First-principles data

filled skutterudite NdRu₄Sb₁₂, Pd_{Ru} defect, doped with 25% palladium by r2SCAN -> D(E) averaged from about 0.4 eV below to about 0.4 eV above E_F 0.365 states/eV per atom, spin polarization around the Fermi energy 60.95 %, net spin magnetic moment per cell 3.922 μ_B, maximum spin magnetic moment on a single atom 3.736 μ_B